DFT results

Calculations on BiGe2Sr in P4/mmm with PBEsol yield a density of states within about 0.2 eV of the Fermi energy of 0.578 states/eV per atom.
With HSE06, we obtain for GaLi2Pt in F-43m a density of states within about 0.2 eV of the Fermi energy of 0.289 states/eV per atom and a Fermi velocity averaged over the Fermi surface of 10.35 10⁵ m/s.
Calculations on HfLa2Y in Pmmm with PBEsol yield a density of states within about 0.2 eV of the Fermi energy of 1.208 states/eV per atom, a Fermi velocity averaged over the Fermi surface of 3.294 10⁵ m/s, an isotropic shear modulus μ (Hill approximation) of 25.86 GPa, a Young's modulus E in the Hill approximation of 64.80 GPa, a polarization-averaged intraband plasma energy of 4.250 eV and an orientation-averaged ρλ product of 11.75 10⁻¹⁶ Ω m².
With r2SCAN, we obtain for Hf3Se in Cmcm a density of states within about 0.2 eV of the Fermi energy of 0.565 states/eV per atom.
Calculations on CaGeN in P4/nmm ([001] axis strained uniaxially by +3%) with WC yield a density of states within about 0.2 eV of the Fermi energy of 0.177 states/eV per atom, a strain energy of 10.22 meV per atom and a stress along the uniaxial loading direction (positive for tension) of 6.536 GPa.
Calculations on GeHf2 in I4/mcm (ε_biax = -3% in the (001) plane, all other strains zero) with r2SCAN+SOC yield a density of states within about 0.2 eV of the Fermi energy of 0.378 states/eV per atom, a strain energy of 40.28 meV per atom and a mean in-plane normal stress in the tension-positive convention of -11.93 GPa.
Calculations on La2ZrScGe2 in Immm (at 4 GPa) with r2SCAN+D3(BJ)-ATM yield a density of states within about 0.2 eV of the Fermi energy of 1.147 states/eV per atom.
With WC, we obtain for B3CNb2Zr4 in C2 a density of states within about 0.2 eV of the Fermi energy of 0.701 states/eV per atom.
Calculations on InPd in P6/mmm with PBEsol yield a density of states within about 0.2 eV of the Fermi energy of 0.412 states/eV per atom, a polarization-averaged intraband plasma energy of 5.574 eV, an ab-plane unscreened plasma frequency of 3.420 eV, an unscreened plasma frequency along c of 8.355 eV, an orientation-averaged ρλ product of 13.95 10⁻¹⁶ Ω m² and a resistivity–mean free path product in the basal plane of 29.64 10⁻¹⁶ Ω m².
Calculations on Na2Ga2SSe3 in R3m with optB86b-vdW yield a density of states within about 0.2 eV of the Fermi energy of 0.922 states/eV per atom.
Calculations on CNNbTa in Pmm2 (at the lattice parameters of TaWCN) with r2SCAN-L yield a density of states within about 0.2 eV of the Fermi energy of 0.523 states/eV per atom and a Fermi velocity averaged over the Fermi surface of 3.796 10⁵ m/s.
Calculations on Au2Si2Y in I4/mmm (at the lattice parameters of YFe2Si2) with HSEsol yield a density of states within about 0.2 eV of the Fermi energy of 0.168 states/eV per atom.
Calculations on Ti3Pt2Ga in P4/mmm with PBEsol yield a density of states within about 0.2 eV of the Fermi energy of 0.970 states/eV per atom, an isotropic shear modulus μ (Hill approximation) of 89.03 GPa, a Young's modulus E in the Hill approximation of 229.2 GPa, an elastic stiffness coefficient c11 of 300.1 GPa, an elastic stiffness coefficient c12 of 108.9 GPa and an elastic stiffness coefficient c13 of 130.3 GPa.
With r2SCAN-L, we obtain for C3Nb4 in C2/m a density of states within about 0.2 eV of the Fermi energy of 0.413 states/eV per atom.
With LDA, we obtain for Pt3Au2Cu in P-3m1 a density of states within about 0.2 eV of the Fermi energy of 0.561 states/eV per atom.
With PBEsol, we obtain for Cd2Ag3 in Immm (-1.5% uniaxial strain along [001]) a density of states within about 0.2 eV of the Fermi energy of 0.272 states/eV per atom, a strain energy of 1.086 meV per atom and a stress along the uniaxial loading direction (positive for tension) of -1.203 GPa.